Computed values

| compound | symmetry | theory | result |
|---|---|---|---|
| AgLi2NaS2 | Ibam | HSE06 hybrid DFT | calculated E_gap 3.47 eV |
| Mn3Pd12Ge | P4/mmm | r2SCAN meta-GGA | worst-axis resistivity scaling figure of merit ρ0 × λ 14.0 ×10⁻¹⁶ Ω m²; transport spin polarisation 6 % |
| GaGe2LaPd | I-4m2 | r2SCAN meta-GGA | Im ε_inter at ħω = 0.5 eV 68; Im ε_inter at ħω = 0.75 eV 47; Im ε_inter at ħω = 1 eV 49; Im ε_inter at ħω = 1.25 eV 37; Im ε_inter at ħω = 1.5 eV 26; Im ε_inter at ħω = 2 eV 22 |
| GaPd9Sb2 | P4/mmm | r2SCAN meta-GGA | worst-axis resistivity scaling figure of merit ρ0 × λ 34.1 ×10⁻¹⁶ Ω m² |
| bismuth nickel manganese oxide | R3 | r²SCAN+U | effective mass of conduction electrons within the a–b plane 0.69 m0; effective electron mass in the c direction 0.72 m0 |
| K4Nb8SiO18(PO4)4 | P-4m2 | r2SCAN meta-GGA | principal component of the electric field gradient at the silicon site 0.40 ×10²¹ V/m²; electric field gradient asymmetry η at the silicon nucleus 0.00; principal component of the electric field gradient at the phosphorus site -1.96 ×10²¹ V/m²; electric field gradient asymmetry η at the phosphorus nucleus 0.23 |
| Ge6MoZr2 | C222 | r2SCAN meta-GGA | unscreened Drude plasma frequency ħω_p 3.60 eV; smallest eigenvalue of the unscreened plasma frequency tensor 3.42 eV; lowest bulk plasmon energy 18.54 eV; solar absorptivity of the opaque material 43 %; T_vis of a 10 nm film 15 %; spectral width of the hyperbolic regime 0.00 eV |
| C9H9NO5S | P-1 | HSE06 hybrid DFT | calculated E_gap 3.49 eV |
| BaAlSn2 | Cmcm | r2SCAN meta-GGA | mean Ba Bader volume 29.7 Å³; mean Al Bader volume 16.0 Å³; mean Sn Bader volume 38.2 Å³ |
| Mg2InGa9 | P4/mmm | r2SCAN meta-GGA | L* (CIELAB colour) 96; CIELAB a* 0.00; colour coordinate b* 0.00; colour coordinate C* (CIELAB) 0.00 |
| MgPt2Zn2 | P4/mbm | r2SCAN meta-GGA | Fermi-level density of states 0.22 per eV per atom |
| AlCuHfNi | P-3m1 | r2SCAN meta-GGA | shear modulus 84.0 GPa; Young's modulus (Y) 214 GPa; Poisson's ratio 0.27; density 9.32 g/cm3; bulk modulus of elasticity 156 GPa; Ranganathan–Ostoja-Starzewski anisotropy index 0.12 |
| Cu2MnS8Ti3 | R-3m | r²SCAN with spin–orbit coupling | orbital magnetic moment of copper with spins along c 0.003 μ_B; orbital magnetic moment of titanium with spins along c -0.002 μ_B; orbital moment of Cu for a-axis magnetisation 0.005 μ_B; orbital moment of Ti for a-axis magnetisation -0.004 μ_B |
| BaCaCo2Fe2O7 | P1 | r²SCAN+U | energy above the convex hull 15 meV per atom; density 4.77 g/cm3 |
| DyErGeCl2 | P3m1 | r²SCAN+rVV10 | effective mass of holes in the a–b plane 0.65 m0; mh* along c 17 m0 |
| Ir2Ni8Rh | C2/m | r2SCAN meta-GGA | principal component of the electric field gradient at the rhodium site -0.77 ×10²¹ V/m²; electric field gradient asymmetry η at the rhodium nucleus 0.11 |